Q: What does ωB97M-V/SMD//B3LYP-D4 with no outer waters give for [Mn(OH)3(H2O)3] (solvent: water) (octahedron, 2S+1 = 5)?
A: The lowest Wiberg bond order from Mn to hydroxide is 0.52, the highest Wiberg bond order from Mn to hydroxide is 0.58, the lowest Wiberg bond order from Mn to water is 0.12 and the highest Wiberg bond order from Mn to water is 0.20.